| formula | space group | case | method | remark | N(E) within ~0.4 eV of EF [states/eV per atom] |
|---|---|---|---|---|---|
| CoLa2NNi | P4/mmm | neutral N monovacancy, 30 atoms/cell | HSE06 | - | 0.412 |
| SrAl4Ga2 | Pmm2 | - | rSCAN | - | 0.277 |
| Hf4Se6Te4Zr | P3m1 | - | HSE06+D3(BJ) | doubtful: the average over energy may be far from the value at the Fermi level itself, and can even change the other way | 0.102 |
| AlCu2IrSc4 | R-3m | Pd dopant on a Cu site, 1-in-8 replacement | SOGGA11 | - | 0.605 |
| C2N3Ta4W | Cm | neutral Ta monovacancy (next to 4 C and 2 N), 30 atoms/cell | mBEEF | - | 0.324 |
| AuGeNa | Imm2 | Pd dopant on an Au site, 1-in-8 replacement | r2SCAN | - | 0.305 |
| Ba5Ga2Sb | Fmmm | neutral Sb monovacancy, 32 atoms/cell | PBEsol | - | 1.020 |
| HfTiPd2Cu2Al2 | P-4m2 | - | HSE06 | - | 0.314 |